Calculated properties

compound & symmetry & method & remark & aggregate compressional wave velocity VP [km/s] & aggregate shear-wave velocity VS [km/s] & Debye temperature from elastic wave velocities [K] \\
\hline
Bi1 In4 S12 Sb3 & Pm & DFT-PBEsol & - & 3.438 & 1.860 & 216.4 \\
B3 Ga1 P4 & Cm & DFT (LDA) & - & 9.095 & 5.612 & 776.9 \\
Al1 Cu2 In1 S2 Se2 & P1 & DFT-PBEsol & - & 4.798 & 2.397 & 290.6 \\
Ir1 Rh5 W2 & Amm2 & DFT-PBEsol & - & 5.891 & 3.235 & 446.2 \\
Ni1 O2 Sb1 & C222_1 & DFT-PBEsol & - & 4.460 & 2.300 & 323.6 \\
Mo1 Nb6 W5 & Imm2 & DFT-PBEsol & - & 5.256 & 2.579 & 339.5 \\
Ge3 Nb1 Pt2 & Pm & DFT-PBEsol & - & 4.399 & 2.207 & 288.9 \\
CsK2Ac3Te6 & C2/m & DFT-PBEsol & - & 2.796 & 1.576 & 150.4 \\
MgCdZn2SeS3 & Cm & DFT-PBEsol & - & 4.800 & 2.361 & 281.2 \\
C4 Ta1 V3 & Pm-3m & DFT-HSE06 & - & 8.961 & 5.482 & 854.2 \\
BaSe3 (barium triselenide) & P4/mbm & DFT-PBEsol & - & 3.820 & 2.231 & 249.0 \\
At3 Ca2 P3 Sr4 & C2/m & DFT-PBEsol & - & 3.460 & 2.000 & 206.2 \\
PtCu3 & Pm-3m & PET-OMAD-S (machine-learned potential) & - & 4.510 & 2.144 & 310.9 \\
Cu1 Hg1 Li1 Pb1 Te4 & I-4 & DFT-PBEsol & - & 2.749 & 1.300 & 137.9 \\
Hf3InB & Pm-3m & PET-MAD-S 1.6 (machine-learned potential) & - & 4.341 & 2.422 & 299.5 \\
Fe1 Mn1 Ni1 & Imm2 & DFT-PBEsol & doubtful & 6.396 & 3.818 & 573.3 \\
Ag1 Au1 Cu4 & F-43m & PET-OMat-S (machine-learned potential) & - & 3.972 & 1.867 & 260.3 \\
Mg1 Rh4 Sr1 & F-43m & PET-OMAD-S (machine-learned potential) & - & 4.504 & 1.507 & 198.3 \\
Cr2 Ge3 Sn1 & Amm2 & DFT-PBEsol & doubtful: it relaxed to a cell whose proportions differ from the given one's by over 8% & 5.697 & 3.392 & 455.9 \\
Ni1 P4 Rh3 Ru4 & P-43m & DFT-PBEsol & - & 6.271 & 2.922 & 411.3 \\
Au3 Nb1 S1 Se2 Te1 & Cm & HISS & - & 2.800 & 1.595 & 173.5 \\
Fe1 O6 Os1 Sr1 & P312 & DFT-PBEsol & doubtful & 5.208 & 2.681 & 381.1 \\
Ba3 N1 Pt1 & Pm-3m & PET-OMAD-S (machine-learned potential) & - & 2.916 & 1.512 & 161.9 \\
As1 Mg2 P3 Si2 & C2 & DFT-PBEsol & - & 6.520 & 3.392 & 407.5 \\
In1 N1 Sc2 Zn1 & P4/mmm & DFT-PBEsol & - & 5.815 & 3.408 & 443.9 \\
Al8 Ni1 Pt3 & Pm-3m & DFT-PBEsol & - & 5.192 & 2.508 & 329.4 \\
Cd1 N1 Y3 & Pm-3m & PET-MAD-S 1.6 (machine-learned potential) & - & 5.395 & 3.181 & 373.3 \\
Ta3Ru & Fm-3m & PET-OMAD-S (machine-learned potential) & - & 4.582 & 2.359 & 309.7 \\
C1 Hf1 N2 Zr2 & Imm2 & DFT-PBEsol & - & 7.336 & 4.371 & 629.7 \\
Al6 As1 P5 & C222 & DFT-PBEsol & - & 7.440 & 4.144 & 499.2 \\
Ir7 Ta1 & Fm-3m & SevenNet-0 (machine-learned potential) & - & 4.384 & 1.722 & 236.0 \\
H4 K1 Rb3 & Pm-3m & PET-OMAD-S (machine-learned potential) & - & 2.995 & 1.880 & 209.7 \\